Simulation summary

compound; symmetry; system; theory; remark; result; experiment
In2GaSe3; No. 71; -; PET-MAD-S 1.6 (machine-learned potential); -; B_0 45 GPa; -
cristobalite-type BAsO4; -; +3% biaxial strain in the (001) plane, other dimensions held; TPSS; -; computed band gap E_g 4.44 eV; -
Al5P2As3; R3m; -; GGA-PBE; -; computed smallest direct gap 2.172 eV; -
ordered In0.5Ga0.5P; No. 156; -; HSE; -; computed band gap E_g 1.36 eV; In0.5Ga0.5P (alloy, F-43m): band gap 1.9 eV (298 K, direct, random alloy (disordered Ga/In))
CeLaZn4; No. 44; +1.5% biaxial strain in the (001) plane; GGA-PBEsol; -; cell volume per atom 20.6 Å3/atom; -
TlNbCGe; R3m; -; DFT-LDA; -; "electronic density of states near the Fermi level (within about 0.2 eV) 0.410 states/eV per atom; average electron speed at the Fermi level 5.761 10⁵ m/s"; -
ordered BaHf0.5Zr0.5O3; No. 123; at 6 GPa; vdW-DF; doubtful; reciprocal of the direction-averaged inverse hole effective mass 1.191 m_0; -
HfNbC2; No. 166; -; GGA-PBE; -; cell volume per atom 11.8 Å3/atom; -
ordered In0.75Al0.25As; No. 160; +1.5% biaxial strain in the (0001) plane, other dimensions held; GGA-PBE; -; "average nearest-neighbor distance 2.624 angstrom; distance from arsenic to the closest atom in its first coordination shell 2.489 angstrom; distance from arsenic to the furthest atom in its first coordination sphere 2.703 angstrom"; -
ZrNbC2; No. 166; +0.75% uniaxial strain along [0001]; GGA-PBE; -; cell volume per atom 12.1 Å3/atom; -
δ′-NbN; P63/mmc; +1% biaxial strain in the (0001) plane; PET-OMat-S (machine-learned potential); -; "strain energy 4.385 meV atom⁻¹; average in-plane normal stress (+ tensile, − compressive) 6.319 GPa"; -
PtCuAl2; No. 4; +2.4% shear strain between [100] and [010]; SevenNet-0 (machine-learned potential); -; "strain energy 0.775 meV atom⁻¹; shearing stress 0.702 GPa"; -